First-principles data

Calculations on a surface Hf atom (bonded to 7 O; 1.5 Å below the adsorbate-free surface's top heavy atom) beside intact adsorbed SF6 on hydroxylated (-111) face of monoclinic-phase HfO2 bearing 2.3 terminal and 2.3 bridging OH groups per square nanometer (coverage 0.76 per nm²) with r2SCAN on r2SCAN+rVV10 geometries yield a Bader charge on Hf in the ground state of 2.68 e and a q_Bader(Hf) with the core hole (hole charge included) of 2.82 e.